| formula | symmetry | case | method | remark | result |
|---|---|---|---|---|---|
| HfN | Fm-3m | P trapped at a vacancy of Hf, P next to 1 N | RPBE on rescaled r²SCAN geometries | not checked against measurements; the small cell strains the interstitial, raising its energy | binding energy of interstitial P to the vacancy (positive if they attract, without zero-point energy) 2.20 eV; binding energy of interstitial P to the vacancy (positive if they attract, with zero-point energy from r2SCAN) 2.23 eV |
| tetragonal Ti2N | No. 136 | V_Ti–P complex, 5 Ti and 1 N around the P atom, N of the host moved out of lattice position | r2SCAN | not checked against measurements; the lowest interstitial has a host atom off its site, which may take a high barrier to reach; in the undisturbed crystal it would dissolve less, bind to vacancies more strongly and perhaps move faster | binding energy of interstitial P to the vacancy (positive if they attract, without zero-point energy) 1.36 eV; binding energy of interstitial P to the vacancy (positive if they attract, with zero-point energy) 1.38 eV |